{"formula": "m-HfO2", "case": "H-Si pair (H_{i}–Si_{Hf}), charge +1, C1 symmetry, local vibrational mode: the highest of 6, mainly a stretch of O-H", "xc": "RPBE at r²SCAN's lattice", "remark": "rough, as the stretch pulls hard on its neighbours", "harmonic vibrational wavenumber [cm-1]": 3174}
{"formula": "methylated amorphous SiO2 (a model of SiOCH), with 2.8 Si-CH3 and 1.4 OH per nm², carrying the product of O-H* + Ru(dmbd)(CO)3 → O-Ru(CO)3(dmbd·H)*", "case": "reaction Ru(CO)3(dmbd·H)* + H2 → Ru(CO)2(dmbd·H)(H2)* + CO, 1.45 nm² cell", "xc": "r²SCAN+rVV10", "remark": "not checked against measurements; one patch of a glass that a learned potential made; the slab may have a lower form", "ΔE_rxn (separated reactants → adsorbed products) [eV]": 0.89, "ΔE_rxn (separated reactants → separated products) [eV]": 1.06, "by-product desorption energy [eV]": 0.17}
{"formula": "sublimation of W2(O2CCF3)4", "case": "molecules joined by long bonds, space group P-1, 1 formula unit per primitive cell, hypothetical packing copied from the Mo analogue", "xc": "rev-vdW-DF2", "remark": "this method missed its lab check on differences between like compounds; probably too high, as the crystal has no thermal expansion or disorder; a very soft mode may overstate the entropy and pressure", "molar sublimation entropy Δ_subS_m(298 K, 1 bar) [J/(mol K)]": 271}
{"formula": "CdI2-type HfS2", "case": "Ge dopant on a Hf site (GeHf)", "xc": "G0W0 from r²SCAN + r²SCAN+rVV10 relaxation energies", "remark": "a charge may not be stable; not converged with the cell's size; not checked against measurements", "acceptor ionization energy (0/-) [eV]": 1.25, "trap level Et − Ev (-/2-) [eV]": 1.39}
{"formula": "acid hydrolysis of the Ga–As bond in the GaAs cluster model GaCl2(H2O)-AsH2 by aqueous H3O⁺", "case": "3 extra explicit H2O, [etchant] = 1 M, hydrolysis pathway", "xc": "r²SCAN-D4/SMD//B3LYP-D4", "remark": "this method missed its lab check; the metal has fewer neighbors than in many solids, so may react far more easily than its film; the metal may hold too few waters; ωB97M-V's barriers on metals are below measured ones", "Δ‡G at 25 °C (greatest increase from the reactants or any preceding local minimum) [kJ mol⁻¹]": 49.8, "lg(k/s⁻¹) per bond from Eyring theory at 25 °C and c(etchant) = 1 mol/L": 4.1}
{"formula": "shorted metal-ferroelectric-metal structure of Pca2_1 ZrO2(001) with Al(111) as top and bottom electrodes", "case": "8 cation planes thick, fcc Al strained to fit the film, abrupt single-domain model, polarization counted from cubic fluorite, at the interface that the polarization points away from", "xc": "r²SCAN+rVV10", "remark": "not checked against measurements; the electrode is strained by up to 6.5%", "distance between the film's outermost cation plane and the first electrode plane [Å]": 3.12, "rumpling of the electrode's first atomic plane [Å]": 0.23, "electrode Bader charge (half nearest the interface) [e/nm²]": 3.85, "average net charge on the film's outermost oxygen atoms from Bader analysis [e]": -1.47, "maximum height of the film's O atoms above its outermost cation plane [Å]": 1.24}
{"formula": "MgO", "sg": "Fm-3m", "case": "Se on O's site", "xc": "G0W0 from r²SCAN + r²SCAN relaxation energies", "remark": "the host's gap may be too narrow; not converged with the cell's size; not checked against measurements", "trap level Et − Ev (+/0) [eV]": 1.48}
{"formula": "Co", "sg": "P63/mmc", "case": "(01-14) surface, unreconstructed, vicinal to (0001)", "xc": "RPBE on rescaled PBEsol geometries", "remark": "not checked against measurements", "surface energy per unit area [J/m2]": 2.20, "experiment": "Co (Fm-3m): mean surface energy 2.282 J/m² (high temperature, near melting point)"}
{"formula": "4H-SiC", "sg": "P63mc", "case": "C on Si's site next to a vacancy of Si, 4H polytype, charge -1, spin 3/2, on the hexagonal site of Si and the quasi-cubic site of Si, about Cs symmetry, nucleus: Si with 4 C at 1.84 to 1.93 Å, 3.52 Å from the atom with the most spin, mean of 2 alike", "xc": "PBEsol on HSE06 geometries", "site spin magnetisation (Voronoi-cell integration) [electrons]": 0.017}
{"formula": "5-atom W nanocluster on the clean (10-10) face of wurtzite-type ZnO", "case": "best structure from the search, no reaction with the substrate", "xc": "DFT (PBEsol)", "remark": "the same calculation in r2SCAN+rVV10 missed its lab check; a larger cell may hold a lower, longer shape; rests on an intact structure that is metastable against reacting with the surface", "−E_form per atom of the adsorbed cluster, relative to isolated adatoms (positive = stable) [eV]": 3.50, "E_detach (one atom to an isolated adatom) [eV]": 4.54, "formation energy per metal atom (reference: bulk metal) [eV]": 2.78, "cohesive energy per atom of the adsorbed cluster, including its bonding to the surface, vs. free atoms (positive = bound) [eV]": 6.36, "E_frag (3 + 2 atoms, fragments adsorbed) [eV]": 4.51}
{"formula": "β-Si3N4(0001) with surface group densities of 6.0 nm⁻² for NH2 and 6.0 nm⁻² for NH", "case": "etch step (*N)2(*NH)SnF + H2O(g) → (*N)2SnF(OH)···*NH2 (H2O adding across the Sn-N back bond (to *NH); Sn in place of the reacting Si atom), A_cell = 1.50 nm²", "xc": "r²SCAN+rVV10", "zero-point contribution to the activation barrier measured from the adsorbed reactant [eV]": -0.11, "zero-point energy correction to the TS energy with respect to the isolated reactants [eV]": 0.02, "ZPE(adsorbed reactant state) − ZPE(separated reactants) [eV]": 0.13, "ΔZPE_rxn (separated reactants → product) [eV]": 0.14}
{"formula": "Gd/Nb co-doped tetragonal HfO2 (P42/nmc) with 6.25% Gd and 6.25% Nb on the cation sites", "case": "fully relaxed, single Hf28Gd2Nb2O64 SQS", "xc": "DFT (PBEsol)", "remark": "the same calculation in r2SCAN+rVV10 missed its lab check; the tetragonal cell is distorted, and is tetragonal only on average", "total energy relative to the ferroelectric orthorhombic phase (Pca21) [meV per formula unit]": 44.5}